Computed values

RPBE predicts that HfAu3 in Pmmn has a formation energy of -0.46 eV/atom. DFT-HSE06 gives half-Heusler HfCoSb in F-43m a computed VBM–CBM gap of 1.50 eV.